| Formula | Case | Theory | Result |
|---|---|---|---|
| gaseous Ru(C4H6)(CO)⁻ | anion of: (butadiene)(carbonyl)ruthenium | ωB97M-V//ωB97X-D3(BJ) | 2S+1 (ground state) 2 |
| gaseous CrF4⁺ | cation of: chromium tetrafluoride | ωB97M-V//ωB97X-D3(BJ) | 2S+1 (ground state) 2 |
| gaseous Si(NMe2)(OEt) | name: (dimethylamido)(ethoxo)silicon | ωB97M-V//ωB97X-D3(BJ) | 2S+1 (ground state) 1 |
| gaseous MoCp(CO)3⁻ | anion of: tricarbonyl(cyclopentadienyl)molybdenum | ωB97M-V//ωB97X-D3(BJ) | 2S+1 (ground state) 1 |
| gaseous Rh(iPr-amd)(CO)⁺ | cation of: carbonyl(N,N'-diisopropylacetamidinato)rhodium | ωB97M-V//ωB97X-D3(BJ) | 2S+1 (ground state) 2 |
| gaseous Cu(dmae) | dmae: 2-dimethylaminoethoxo | ωB97M-V//PBE0-D3(BJ) | ground-state 2S+1 1 |
| gaseous Ru(CO)(PF3)⁺ | cation of: carbonyl(trifluorophosphine)ruthenium | ωB97M-V//ωB97X-D3(BJ) | 2S+1 (ground state) 2 |
| gaseous InH(NMe2)⁺ | cation of: (dimethylamido)hydridoindium | ωB97M-V//ωB97X-D3(BJ) | 2S+1 (ground state) 1 |